First-principles data

We ran r²SCAN on TiNb2HfN2 [Pm, monoclinic] and found that its ⟨d⟩ from the Nb site to its 3 NNs is 2.185 Å.